Calculated properties

According to hybrid DFT (HSE06), CaZrIr2 [P4/mmm] (-4.5% biaxial strain in the (001) plane) has a calculated E_g of 0.00 eV.